## orthorhombic H6 Li3 Rh1 (Pnma, #62)
r2SCAN results
hole mass (along b): 0.54 m_e
hole mass (along a): 1.6 m_e
hole mass (along c): 5.7 m_e

## trigonal Au2 Ba1 Ca1 In2 (P-3m1, #164)
r2SCAN results
mean Bader charge (Ba): 1.32 e
mean Bader charge (Ca): 1.39 e
mean Bader charge (Au): -1.33 e
mean Bader charge (In): -0.02 e

## tetragonal La1 Mn1 N1 P1 (P4/nmm, #129)
r2SCAN results
net moment: 0.5 μB per atom

## orthorhombic B1 S3 Tb1 (Pna2₁, #33)
r2SCAN results
field gradient Vzz (B): 2.60 ×10²¹ V/m²
field gradient's asymmetry (B): 0.10
quadrupole coupling size (B): 2.55 MHz
highest NQR line (B): 1.28 MHz

## monoclinic Ag1 La6 Pt3 (P2₁/m, #11)
r2SCAN results
net moment: 0.0 μB per atom

## orthorhombic C₁₀H₁₀N₂ (Fdd2, #43)
r2SCAN+rVV10 results
electron density of states mass: 6.5 m_e
effective density of conduction states at 300 K: 4.2e+20 per cm³
distance to the next conduction band: 0.00 eV
hole mass: 1.8 m_e
hole density of states mass: 8.4 m_e
effective density of valence states at 300 K: 6.1e+20 per cm³

## triclinic Ag2 Cl8 Cs1 Sn1 (P-1, #2)
HSE06 results
calculated band gap: 0.7 eV

## rhombohedral La1 Sc1 Se2 (R-3m, #166)
r2SCAN results
reflectance (450 nm): 10 %
reflectance (550 nm): 25 %
reflectance (633 nm): 47 %
reflectance (650 nm): 52 %

## tetragonal Cu3 In1 Te4 (P-4m2, #115)
HSE06 results
calculated band gap with spin-orbit coupling: 0.00 eV

## monoclinic Cl7 Cu2 Sn2 (C2/m, #12)
HSE06 results
calculated least direct gap: 1.09 eV
calculated band gap with spin-orbit coupling: 1.04 eV

## hexagonal In2 Mg1 Ni3 (P6/mmm, #191)
r2SCAN results
colour CIELAB (L*): 76
colour CIELAB (a*): 3
colour CIELAB (b*): 6
colour CIELAB (C*): 7

## GaCmTeO6 (P-31c)
r2SCAN results
sizes of spin moments (with spin-orbit coupling, Cm): 6.30 μB